Simulation summary

EAM (force field) predicts that CuAl [P-6m2] (-1.5% uniaxial strain along [0001]) (remark: without LO-TO splitting) has a highest Γ-point phonon frequency of 307 cm^-1.
PET-OMat-S+D3(BJ) (machine-learned potential) predicts that SnCl4 [No. 13] has an average volume per atom of 27.3 Å3/atom.
MACE-MPA-0 (machine-learned potential) gives SnHg4SeTe4 [No. 160] (remark: doubtful: it includes the strain energy of another functional's geometry) a ΔEf of -0.11 eV/atom.
PBEsol gives a two-dimensional structure of SnNb2S6 an average nearest-neighbor distance of 2.492 angstrom, a height difference Δz between the highest and lowest atoms of 3.844 angstrom, an a of 3.191 angstrom, a unit cell dimension b of 19.99 angstrom and a ⟨dNN⟩ (Sn site, 4-fold coordination) of 2.726 angstrom.